DFT results

| formula | symmetry | case | theory | remark | result |
|---|---|---|---|---|---|
| isolated neutral B–Sr diatomic system | - | lowest electronic state found, the interaction energy over the bare nuclei's repulsion | scalar-relativistic r²SCAN | not checked against measurements | screening function at an interatomic distance of 1.5 Å 0.00300; screening function at an interatomic distance of 1.6 Å 0.00213; screening function at an interatomic distance of 1.8 Å 0.000821; screening function at an interatomic distance of 2 Å -0.000301; screening function at an interatomic distance of 2.2 Å -0.000979 |
| amorphous phase of InGaZnO4 (3 K/ps quench) | - | H atom (neighbours In at 1.81 Å (which has 5 O), Zn at 1.81 Å (4 O); nearest O at 2.63 and 2.86 Å) at an O vacancy holding one H (charge 0; as H on metal; the missing O was bonded to 1 In, 1 Ga and 1 Zn; nearest metals Zn at 1.7 Å, In at 2.0 Å, Ga at 2.4 Å, Ga at 3.4 Å and Ga at 3.6 Å) | LAK on r²SCAN geometries | a learned potential made the glass; this form is never the stable one in HSE06 | integrated s spin density within the atom's PAW sphere 0.002 electrons |
| zinc-blende InP | F-43m | B on In's site, neutral, 1e20 defects/cm³ | r²SCAN + T-matrix and Boltzmann transport | this method missed its lab check | κ_lat(200 K) 35.4 W/m·K; κ_lat(400 K) 20.7 W/m·K; κ_lat(600 K) 14.5 W/m·K |
| the aqueous conversion of [Ga(C6H5O7)(OH)(H2O)2]⁻ (octahedral, singlet, ligand bound by 1 alcohol O and 2 carboxyl O, protonated at carboxyl O) to [Ga(C6H5O7)(OH)(H2O)]⁻ (trigonal bipyramidal, singlet, ligand bound by 1 alcohol O and 2 carboxyl O, protonated at carboxyl O) | - | balanced by liquid water; ligand, in any protonation state: citrate | ωB97M-V/SMD//B3LYP-D4 with no outer waters | not checked against measurements | Gibbs energy change under standard-state conditions at 25 °C 1.1 kJ mol⁻¹ |
| HfSiO4 (amorphous) | - | reaction Hf-O + NH3 → Hf-NH2 + H-O of one molecule with one Hf-O bond, at one 2.11 Å bond picked as typical, with the attacked Hf bonded to 6 O, and the leaving O to 1 Si and 2 Hf at angles of 92° and 135° to the bond | rev-vdW-DF2 on r²SCAN+rVV10 geometries | barely checked against measurements; a learned potential made the glass; other bonds change too; probably about 0.2 eV too low, to judge by coupled cluster on molecules; the search is unsure in glasses with a metal; the attacked bond doesn't fully break | reaction barrier measured from the free molecule and the empty glass 1.57 eV; barrier to reaction from the molecule's energetically most favourable state beside the bond 1.81 eV |
| a-HfO2 and a-SiO2 between two TiN(001) electrodes (+1.7 O/nm²) | - | Hf atom (bonded to 5 O at 2.00 to 2.28 Å and 1 N at 2.12 Å; bonded to the added N; 2.9 Å into the amorphous HfO2 from the electrode's outer plane) at interstitial N (2.1 Å into the amorphous HfO2 from the electrode's outer plane) in a stack | PBEsol ΔSCF on r²SCAN geometries | atoms' shifts narrowly missed their lab check; one small model of the interface; includes a wider rearrangement of the stack; the oxide's binding energies are probably too high | shift in Hf 4f core-electron binding energy (CEBE) on going from HfF4 gas (vacuum-level zero) to the solid (Fermi-level zero) -8.67 eV |
| OH-terminated amorphous SiO2 (4.1 OH nm⁻²) | - | C atom (in C4H13N2Si; bonded to 3 H and N; one of 4 alike) of the adsorbed product of the step O-H* + SiH(NMe2)3 → O-SiH(NMe2)2* + HNMe2, coverage 0.69 per nm² | r²SCAN ΔSCF on r²SCAN+rVV10 geometries | not checked against measurements; one small patch, and a learned potential made the glass; the surface is metastable, as it has a lower form; the product may have lower forms | C 1s core-level shift relative to C bonded to 3 H and N in gas-phase SiH(NMe2)3 0.19 eV; C 1s BE shift (initial-state only, vs. C bound to 3 H and N in (Me2N)3SiH gas) 0.68 eV; final-state (screening) part of the C 1s shift (relative to C bonded to 3 H and N in gaseous SiH(NMe2)3) -0.49 eV |
| reaction Ru(dmbd)(CO)3* → Ru(CH3C(CH2)C(CH2)CH2)(CO)3* + H* on Ru/Si-terminated CsCl-type RuSi(110) | - | dmbd: 2,3-dimethylbutadiene | rev-vdW-DF2 | this method missed its lab check | Ea from the adsorbed reactant 1.04 eV; saddle-point energy with respect to the gaseous reactant 0.24 eV |
| the gas-phase dissociative ionization e⁻ + Mo(CO)2(PF3) → Mo(CO)(PF3) + CO⁺ + 2 e⁻ | - | - | PBE0-D3(BJ)//ωB97X-D3(BJ) | not checked against measurements; a ground state's spin is unsure | reaction threshold energy from thermochemistry at 0 K 16.78 eV |
| B-doped wurtzite AlN with B on 8.33% of cation sites, filling adjacent (0001) planes one after another | - | stress-free, Al44B4N48 cell | r2SCAN meta-GGA | - | open-circuit LA velocity along c, vL^D 11.34 km/s |
| initially bare bixbyite In2O3(111) surface at an adsorbed HBr coverage of 5.1 nm⁻² | - | 1.78 nm² cell | r²SCAN+rVV10 | a rebuilt layer, which a real surface needn't reach | valence band edge of the top half of the slab, referenced to the vacuum level -7.19 eV; E_LUMO − E_vac for the upper half of the slab -4.83 eV |
| Gd-substituted wurtzite AlN (16.7% cation-site substitution) | - | (0001) film at +2% biaxial strain, one quasi-random Al40Gd8N48 cell | r2SCAN meta-GGA | the same calculation in r2SCAN+rVV10 missed its lab check | high-frequency dielectric constant perpendicular to the c axis 4.86; ion-clamped dielectric constant parallel to c 4.96 |
| the reaction CH2CHCHCO* + O* → CHCHCHCO* + OH* on Ru(0001) | - | - | harmonic transition-state theory on r²SCAN+rVV10//rev-vdW-DF2 | the same calculation in rev-vdW-DF2 missed its lab check on barriers | log₁₀(k1/s⁻¹), forward step, per site with θ = 1 for each adsorbed reactant, T = 200 °C -3.4; log₁₀(k1/s⁻¹), forward step, per site with θ = 1 for each adsorbed reactant, T = 300 °C -0.5; log₁₀(k1/s⁻¹), forward step, per site with θ = 1 for each adsorbed reactant, T = 400 °C 1.6; log10(k_rev/s⁻¹) at 300 °C, per site at unit coverages 2.0 |
| gaseous HfMe(NMe2)2 | - | name: bis(dimethylamido)(methyl)hafnium | ωB97M-V without VV10//ωB97X-D3(BJ) | not checked against measurements | α_iso (static, electronic) 20.9 Å³ |
| clean Cu(111) surface | - | band of the symmetric Cu-N stretch of NH bonded to C and two Cu (one mode per cell) at the reacting site after the step aniline → NHPh* + H* (aniline dissociates at a bond to H), 0.9 nm² cell | DFT (PBEsol) | such values missed their lab check in r2SCAN+rVV10; the product may have lower forms | harmonic wavenumber 347 1/cm |
| layered hexagonal GaN alloyed with Zn and Ta (16.7% and 8.33% of the cation sublattice, respectively), flat layers imposed | - | stress-free, one quasi-random Ga36Zn8Ta4N48 cell | HSE06 on r²SCAN+rVV10 geometries | this method missed its lab check | theoretical E_gap (counting any defect levels) 2.39 eV |
| reaction Ti(Cp)* + H* → Ti* + CpH* on Si-terminated TiSi(210) (axes b < c < a) | - | - | r²SCAN+rVV10//rev-vdW-DF2 | the same calculation in rev-vdW-DF2 missed its lab check; a lower minimum lies just before the saddle; only an estimate, as no saddle converged | transition-state energy relative to the separately adsorbed reactants 3.04 eV |
| isolated neutral Na–Hf diatomic system | - | lowest electronic state found, relative to the separate atoms | scalar-relativistic LDA | not checked against measurements; lacks spin-orbit coupling, which matters here | interatomic potential at 1.5 Å 12.00 eV; interatomic potential at 1.6 Å 8.167 eV; interatomic potential at 1.8 Å 3.928 eV; interatomic potential at 2 Å 1.890 eV; interatomic potential at 2.2 Å 0.788 eV; interatomic potential at 2.4 Å 0.031 eV |
| Al adatom (single) on Al(111), top layer Al_3Ge in composition | - | - | r²SCAN+rVV10 | the added element's arrangement is assumed | shortest adatom–Al bond length at the global-minimum site 2.62 angstrom; elevation above the unadsorbed surface's outermost atom at the energetically lowest site 1.96 angstrom; adatom local spin magnetic moment, magnitude, by Hirshfeld analysis at the energetically most favourable site 0.00 μB |
| wurtzite BeO | - | titanium atom occupying a beryllium lattice site | DD-RSH-CAM | this method missed its lab check on levels | PL band width W(300 K) for hole capture by the 0 state 0.88 eV |
| Cl in place of an interfacial Sc atom in the Al3Sc(111)/Ru(0001) coincidence cell | - | substituting on the most open Sc site, one solute atom per 0.87 nm², matched at 3:13 surface cells, rotated by 16.1°, Ru strained by 2.7% and 2.7% | r2SCAN meta-GGA | not checked against measurements; an idealized interface, with no sites tried inside the Ru; the solute relaxes over 1 Å off that site | bulk-to-segregation-site energy difference for the solute, substitutional in bulk Al3Sc as reference (negative = exothermic segregation) -0.57 eV |
| atomic N adsorbed on bare C54-TiSi2(001) | - | coverage 0.64 per nm² | r²SCAN+rVV10 | the thin slab distorts; the surface is metastable, as it has a lower form | shortest N_ads–Ti_surf bond distance 2.28 angstrom; shortest N_ads–Si_surf bond distance 1.75 angstrom |
| 5-layer stack of BN in Ab Bc Cb Bc Ab stacking | - | sites lettered from the bottom, anions in capitals | DFT-LDA | not checked against measurements | V_2 − V_1 (mean electrostatic potential at each layer's atoms, layers numbered from the bottom) 161.1 mV; V_3 − V_2 (mean electrostatic potential at each layer's atoms, layers numbered from the bottom) 4.1 mV; V_4 − V_3 (mean electrostatic potential at each layer's atoms, layers numbered from the bottom) -4.1 mV; V_5 − V_4 (mean electrostatic potential at each layer's atoms, layers numbered from the bottom) -161.1 mV |
| amorphous oxide with a metal composition of In:Ga:Zn = 1:3:2 | - | Ga atom (bonded to 4 O at 1.83 to 1.92 Å), defect-free, quenched sample 4 | r²SCAN with semicore states | such values missed their lab check; a learned potential made the glass | ⁷¹Ga QCC (C_Q) 23.6 MHz |
| pseudomorphic V on Ru(0001) | - | - | r²SCAN+rVV10 | - | ε2 (ε1 ≥ ε2, tensile positive), principal misfit strain vs its own bcc (110) -9.4 %; higher principal coherency strain in the film, against its own bcc (110) (positive if tensile) 11.0 %; biaxial misfit strain relative to fcc (111) at equal atomic volume (tensile positive) 1.7 % |
| 4H-SiC | #186 | complex formed by a fluorine atom occupying a carbon lattice site and oxygen in an interstitial position, 4H polytype, charge 0, spin 1/2, on the quasi-cubic site of C, about Cs symmetry, nucleus: F with 2 Si at 1.77 Å, part of the defect, 1.77 Å from the atom with the most spin | HSE06 hybrid DFT | probably depends on the cell's size | ∫(ρ↑ − ρ↓) dV over the atom's Voronoi cell 0.019 electrons; PAW-sphere s spin population of the atom 0.005 electrons; p-orbital spin population in the atom's PAW sphere -0.001 electrons |
| α-Al2O3 | R-3c | interstitial Rh, net spin 2 μB at charge +1 and 1 μB at charge 0 | DD-r²SCAN | such values missed their lab check | vertical transition energy for radiative electron capture, initial charge state +1 1.15 eV; vertical photoionization energy for electron emission from charge state 0 5.62 eV; vertical optical emission energy, defect to valence band, charge 0 before capture 4.53 eV; vertical photoionisation energy for hole release from charge state +1 9.00 eV |
| Ru2Si | #62 | - | PBEsol + Boltzmann transport | the same calculation in r2SCAN missed its lab check; the mean free path is too short for Boltzmann transport to be reliable | phonon-limited electrical resistivity along a at 673 K 121 μΩ·cm; b-axis phonon-limited resistivity at 673 K 60.2 μΩ·cm; ρc(673 K), phonon-limited 108 μΩ·cm; direction-averaged phonon-limited resistivity at 673 K 87.9 μΩ·cm |
| O-site vacancy at the (010)-plane 180° domain wall in Pca2₁ orthorhombic ZrO2 | - | with the tetragonal pattern kept and the polar layers in register, charge 0, defect at (0.25, 0.75, 0.25) of the non-polar parent's cell, 3-fold O site, one defect per 54 Å² of wall | r²SCAN on r²SCAN+rVV10 geometries | not checked against measurements | defect binding energy at the domain wall, where positive values favor binding 0.185 eV; absolute domain-to-domain energy difference of the defect 0.001 eV |
| *Al(Me-amd)Cl → *AlCl + *Me-amd on RhAl(110) (Al/Rh termination) | - | Me-amd: N,N'-dimethylacetamidinate | optB88-vdW//rev-vdW-DF2 | this method puts whole depositions too far uphill | ΔE_rxn (species adsorbed separately) 0.35 eV |
| otherwise H-terminated Si(111) | - | band of the bend of SiH bonded to three Si (2 modes per cell) at the reacting site after the step PH3(g) → PH2* + H* (at two neighbouring top atoms (bare Si and bare Si)), 1.2 nm² cell | DFT (PBEsol) | not checked against measurements; the product may have lower forms; rough, from few k-points | in-plane IR intensity per cell (x + y) 650 km/mol |
| aqueous conversion of [VO2Cl2]⁻ (tetrahedral, singlet) to [VO2Cl2(H2O)]⁻ (trigonal bipyramidal, singlet) | - | balanced by liquid water | ωB97M-V/SMD//B3LYP-D4 with no outer waters | not checked against measurements | Gibbs energy change under standard-state conditions at 25 °C 24.5 kJ mol⁻¹ |